Simulation summary

When a Ru atom occupying an Ir lattice site (RuIr) in cubic HfMnIr2 in Fm-3m (1 of 16 replaced) is calculated with SevenNet-l3i5 (machine-learned potential), the ΔE_sub is 0.3 eV.
When an Ag atom occupying a Ti lattice site (AgTi) (site 1 of 3) in orthorhombic Ti3TaAl8 in Amm2 (1 of 9 replaced) is calculated with vdW-DF (remark: doubtful: it includes the strain energy of another functional's geometry), the ΔE_sub is 1.7 eV.
We ran DFT (PBEsol) on an In atom occupying a Ga lattice site (InGa) in tetragonal CaRh2GaSi in I4mm (1 of 5 replaced) and found that its ΔE_sub is 0.9 eV.
When a Ge atom occupying an In lattice site (GeIn) in tetragonal ordered In0.5Al0.5Bi in I-42d (1 of 8 replaced) is calculated with PET-MAD-S 1.6 (machine-learned potential), the ΔE_sub is 0.8 eV.
We ran PET-OMat-S (machine-learned potential) on a Mo atom occupying an Ir lattice site (MoIr) in trigonal IrGe4 in P3121 (1 of 6 replaced) and found that its ΔE_sub is 1.8 eV.
When a Cd atom occupying an Al lattice site (CdAl) in monoclinic Ga2AlN3 in Cc (1 of 6 replaced) is calculated with WC (remark: doubtful: it includes the strain energy of another functional's geometry), the ΔE_sub is 5.8 eV.
We ran r2SCAN meta-GGA on a Li atom occupying a Nb lattice site (LiNb) in L10 NbIr (1 of 16 replaced) and found that its ΔE_sub is 1.1 eV.
We ran r2SCAN meta-GGA on an Al atom occupying a Be lattice site (AlBe) in trigonal NaLiBe2P2 in P-3m1 (1 of 8 replaced) and found that its ΔE_sub is 1.1 eV.
We ran r2SCAN+SOC on a Pb atom occupying an In lattice site (PbIn) in hexagonal InSn in P-6m2 (1 of 18 replaced) (remark: doubtful: it includes the strain energy of another functional's geometry) and found that its ΔE_sub is 0.0 eV.
We ran PET-OMat-S (machine-learned potential) on Cs substituting for K in KHO in P21/c (1 in 24) (remark: doubtful: the cells may differ in a second way, such as a distortion that only some of them made, so their differences needn't come from the stated change) and found that its ΔE_sub is 0.4 eV.
When Pt substituting for Ni (site 1 of 3) in Ni3Bi2Se2 in C2/m (1 in 12) is calculated with HSE06 hybrid DFT, the ΔE_sub is -0.2 eV.
When an Al atom occupying an In lattice site (AlIn) in tetragonal WIr2In in P4/mmm (1 of 8 replaced) is calculated with HSE06 hybrid DFT, the ΔE_sub is -1.2 eV.
We ran DFT (PBEsol) on a Si atom occupying an As lattice site (SiAs) in orthorhombic Ba2As in Pnma (1 of 8 replaced) and found that its ΔE_sub is 1.5 eV.
When a C atom occupying a N lattice site (CN) (next to 3 Hf and 3 Mo) in trigonal HfZr2MoN4 in P3m1 (1 of 16 replaced) is calculated with GAM, the ΔE_sub is 0.3 eV.
We ran r2SCAN+SOC on a Sr atom occupying a La lattice site (SrLa) in orthorhombic La2CuO4 (1 of 8 replaced) (remark: doubtful: it includes the strain energy of another functional's geometry) and found that its ΔE_sub is 2.1 eV.
When an I atom occupying a Te lattice site (ITe) (site 1 of 2) in monoclinic Y4SnPTe2 in P2/m (1 of 8 replaced) is calculated with r2SCAN+SOC (remark: doubtful: it includes the strain energy of another functional's geometry), the ΔE_sub is 0.7 eV.
When a Ga atom occupying a Sn lattice site (GaSn) in tetragonal Ba3Rh4Sn4 in I-42m (1 of 12 replaced) is calculated with vdW-DF3-opt2 (remark: doubtful: it includes the strain energy of another functional's geometry), the ΔE_sub is 0.3 eV.
When an In atom occupying a Mg lattice site (InMg) (14-fold site) in rhombohedral Mg4Rh2AuCu in R-3m (1 of 16 replaced) is calculated with HSE06 hybrid DFT (remark: doubtful: it includes the strain energy of another functional's geometry), the ΔE_sub is 0.0 eV.
When Rb substituting for Sr (site 2 of 3) in Sr3Mn2FeO9 in P3m1 (1 in 9) is calculated with HSE06 hybrid DFT (remark: doubtful: it includes the strain energy of another functional's geometry), the ΔE_sub is 5.7 eV.
We ran r2SCAN+rVV10 on Cd substituting for Ni in SrLaNiO4 in I4mm (1 in 5) (remark: doubtful: it includes the strain energy of another functional's geometry) and found that its ΔE_sub is 1.6 eV.
We ran DFT (PBEsol) on a Rh atom occupying a Fe lattice site (RhFe) in orthorhombic FeAl2 in Fddd (1 of 16 replaced) and found that its ΔE_sub is -1.1 eV.
We ran optB88-vdW on Mg substituting for In (2-fold site) in In2SnBi2 in C2/m (1 in 12) (remark: doubtful: it includes the strain energy of another functional's geometry) and found that its ΔE_sub is -0.1 eV.
When a Zn atom occupying a Tl lattice site (ZnTl) in trigonal BaTlAs in P3m1 (1 of 9 replaced) is calculated with DFT (PBEsol), the ΔE_sub is 0.6 eV.
When Li substituting for Be in BeCdSn2As4 in I-42m (1 in 5) is calculated with r2SCAN+D3(BJ), the ΔE_sub is 0.4 eV.